Calculations on the gas-phase conversion of SiBr3Cl to SiBr2Cl2 via protonolysis by HCl with release of HBr with ωB97X-D3(BJ) yield an interatomic distance R(Si-Cl) of the newly created bond in the first product of 2.02 angstrom, a Mayer bond order of the first product's new silicon–chlorine bond of 1.26, a Hirshfeld charge q(Si) in the first product of 0.30 e, a r(H–Br) for the bond formed in the second product of 1.42 angstrom and a second-product Mayer bond order for the newly created H–Br bond of 0.99.
With ωB97X-D3(BJ), we obtain for the activated complex through which VCl4 and Si2H6 exchange ligands in the gas phase to form VHCl3 and SiH3SiH2Cl (doublet pathway) a distance between the Si and Cl atoms of the bond being made of 2.36 angstrom and a Mayer's bond order for the nascent silicon-chlorine bond of 0.59.
With ωB97X-D3(BJ), we obtain for CrO2Cl2 + SiH2Cl2 → CrO(SiH2ClO)Cl3 (addition, gas phase) an internuclear distance R(Si-Cl) of the ruptured bond in the reaction product of 3.29 angstrom, a Mayer bond index for the cleaved Si-Cl bond in the product of 0.04, a distance between the newly bonded Cr and Cl atoms in the product of 2.24 angstrom, a product Mayer bond order for the newly created Cr–Cl bond of 1.02, a distance between the newly bonded Si and O atoms in the product of 1.68 angstrom and a product Mayer bond order for the newly created Si–O bond of 0.94.